| compound | space group | theory | calculated excess of a free layer's least direct gap over its band gap [eV] | depth of a free layer's highest filled level below the vacuum's [eV] | step in the vacuum level across a free layer [eV] | calculated excess of a free layer's band gap over the crystal's [eV] | net moment of a free layer [μB per nm²] |
|---|---|---|---|---|---|---|---|
| GdOI | No. 59 | r2SCAN+rVV10 | 0.13 | 6.58 | 0.00 | 0.01 | 0 |